Calculated properties

DFT-LDA run on orthorhombic Ga2MgGeN4 (Pmm2, No. 25) finished: vt (polycrystal) = 4.187 km s⁻¹, Debye temperature ΘD from the average sound velocity = 618.2 K
MACE-MPA-0 (machine-learned potential) run on monoclinic ordered Ga0.25Sc0.5Al0.25N (Cm, No. 8) finished: vt (polycrystal) = 4.767 km s⁻¹, Debye temperature ΘD from the average sound velocity = 724.3 K
HSE06 hybrid DFT run on triclinic Au2SrSiS3Se (P1, No. 1) finished: vt (polycrystal) = 1.255 km s⁻¹, Debye temperature ΘD from the average sound velocity = 141.8 K
DFT-LDA run on rhombohedral ordered Ge0.9Si0.1 (R3m, No. 160) finished: vt (polycrystal) = 3.289 km s⁻¹, Debye temperature ΘD from the average sound velocity = 388.2 K